First-principles data

r²SCAN run on a-InGaZnO4 model prepared by cooling at 3 K/ps, O atom (bonded to 1 Ga and 2 Zn; 3.01 Å from the defect) at interstitial H (charge +1; as a hydroxyl; nearest metals Zn at 2.3 Å, Ga at 2.4 Å, In at 2.5 Å, In at 2.8 Å and Zn at 3.0 Å) (remark: not checked against measurements; a learned potential made the glass; includes a lasting rearrangement of the glass; without the cell's charged background, about 0.2 eV higher per unit of positive charge; with the core hole its sign may differ) finished: initial-state O 1s binding-energy shift (relative to its element's mean in the defect-free film) = -0.06 eV, initial-state O 1s binding-energy shift (relative to the same atom without the defect) = 0.11 eV